formula	space group	functional	enthalpy of formation [eV/atom]
orthorhombic Zr₃AlN	Cmcm, no. 63	MACE-MPA-0 (machine-learned potential)	-1.0